Calculated properties

IrLaYZn (space group F-43m)
functional: r²SCAN
remark: metallic, and in good metals electrons carry most of the heat
carrier thermal conductivity at 300 K according to the Wiedemann–Franz law: 27 W/m·K
K/G: 3.17
compressional wave velocity: 3.76 km/s
transverse speed of sound: 1.77 km/s
average speed of sound: 2.00 km/s
Debye temperature TD: 210 K
minimum lattice thermal conductivity κ_min: 0.51 W/m·K

BiCa2O6Pd (space group P21/c)
functional: r²SCAN
Bader partial charge averaged over Ca sites: 1.61 e
Bader partial charge averaged over Bi sites: 2.33 e
Bader partial charge averaged over Pd sites: 1.42 e
Bader partial charge averaged over O sites: -1.16 e

KCoMnCl5 (space group C2/c)
functional: r²SCAN+U+rVV10
E_above_hull: 35 meV/atom
volumetric mass density: 2.69 g cm⁻³

As2CsRh2 (space group I4/mmm)
functional: r²SCAN
volume: 24.0 Å³ per atom

Fe4P12Sm (space group Im-3)
functional: r²SCAN
mean Sm Bader volume: 15.9 Å3
mean Fe Bader volume: 10.0 Å3
mean P Bader volume: 14.9 Å3

C14H12O10Pb2S2 (space group P21/c)
functional: r²SCAN with spin–orbit coupling
SOC-induced valence-band spin splitting: 0.00 meV
k-linear spin-splitting coefficient of the valence band: 0.00 eV Å
conduction-band spin splitting: 0.00 meV
spin-splitting strength α in the conduction band: 0.00 eV Å

pseudobrookite-type Ga2O5Ti
functional: r²SCAN
Vzz at the Ga nucleus: -6.01 ×10²¹ V/m²
Ga quadrupolar asymmetry parameter ηQ: 0.99
abs(CQ) for Ga: 24.9 MHz
maximum gallium nuclear quadrupole resonance (NQR) frequency: 14.3 MHz
Vzz at the Ti nucleus: 0.39 ×10²¹ V/m²
Ti quadrupolar asymmetry parameter ηQ: 0.68

LaSr4Te5 (space group I4/mmm)
functional: r²SCAN+rVV10
absorption cross section per unit volume of a small sphere in water from 400 to 700 nm: 1.8 μm²/μm³
absorption cross section per unit volume of a small sphere in water from 700 to 1350 nm: 5.9 μm²/μm³